formula & space group & case & functional & result \\
\hline
O$_{2}$PbSn & - & freestanding sheet, +1.5% uniaxial strain along a shortest lattice vector, other dimensions held & DFT (PBEsol) & calculated band gap E$_{g}$ 2.50 eV \\
Co$_{2}$NiSi$_{6}$ & I4/mmm, #139 & +2.4% biaxial strain in the (001) plane & DFT (LDA) & near-Fermi-level density of states (DOS, window half-width ≈ 0.2 eV) 0.264 states/eV per atom \\
Ca2Co3Sb4 & I4/mmm & - & DFT (PBE) & enthalpy of formation -0.36 eV/atom \\
O$_{4}$VW & Cmmm, #65 & - & DFT (LDA) & V/N 10.0 Å^3/atom \\